Calculated properties

## α-cristobalite SiO2(101) with 4.9 single silanols per nm², reaction O-Sc(C5H5)2* + H2O → O-Sc(C5H5)(OH)* + CpH (co-reactant's ligand exchange; following O-H* + ScCp3 → O-Sc(C5H5)2* + CpH; the grafted Sc is bonded to one O and one OH of the surface), 1.63 nm² cell
rev-vdW-DF2//r2SCAN+rVV10 results
remark: r2SCAN+rVV10 missed its lab check on barriers
activation barrier (from the adsorbed state): 0.89 eV
transition-state energy (relative to the separated reactants): -0.12 eV
reverse barrier (from the adsorbed products): 0.39 eV

## (0001)-oriented beta-Si<sub>3</sub>N<sub>4</sub> with surface concentrations of 6.0 NH<sub>2</sub>/nm2 and 6.0 NH/nm2, reaction N-H* + N-Ta(NMe2)4* → (N)2Ta(NMe2)3* + HNMe2 (later ligand exchange; following N-H* + Ta(NMe2)5 → N-Ta(NMe2)4* + HNMe2; the grafted Ta is bonded to one NH of the surface), 1.50 nm² supercell
rev-vdW-DF2//r2SCAN+rVV10 results
remark: r2SCAN+rVV10 missed its lab check on barriers; may be largely strain
activation barrier: 1.41 eV
reverse barrier (from the adsorbed products): 0.78 eV

## rebonded SB-stepped Si(001)-2×1 surface (otherwise bare), reaction SiH2CH3* → SiH2* + CH3* (decomposition of an adsorbed fragment; the group's CH3 moves to a surface Si atom that is two bonds from its site, and its Si atom bonds to a surface Si atom that is bonded to its site) at two neighbouring rebonded atoms at a step's foot (Si-SiH2CH3 and Si-H), 4.73 nm² surface cell
r2SCAN+rVV10 results
remark: this method missed its lab check on barriers; a bare dimer is flat rather than buckled in some state; its electronic state is in doubt; the steps were kept buckled, though a level form with spins is lower in some methods
activation barrier: 1.33 eV
reverse barrier: 2.06 eV

## Ge(100) 2×1 with each dimer SH-capped on one atom and H-capped on the other, the SH-capped atoms all on the same side of the row, etch step (*Ge)2(*GeH)Ge(SH) + HF(g) + HF(g) → (*Ge)2(*GeH)GeF + HF(g) + H2S(g) (HF replacing SH, with a second HF as the proton's relay), at the site Ge, initially S at 2.26 Å and Ge at 2.45, 2.46, 2.50 Å, surface cell of 1.28 nm²
HSE06-D3(BJ)//r2SCAN+rVV10 results
remark: r2SCAN+rVV10 missed its lab check on barriers
activation barrier (from the adsorbed state): 1.00 eV
overall barrier (largest rise from any state to a later one, desorption included): 1.20 eV

## uncovered monoclinic HfO<sub>2</sub> (-111), ligand transfer O* + GeF4 → O-GeF3* + F*, which hands F to a top Hf atom (originally bonded to 6 O), 1.31 nm² surface cell
r2SCAN+rVV10 results
remark: not checked against measurements; a higher saddle may lie on the way; the saddle covers only a later part of the step
activation barrier (from the adsorbed state): 0.16 eV
transition-state energy (relative to the separated reactants): -2.73 eV
overall barrier (largest rise from any state to a later one): 0.16 eV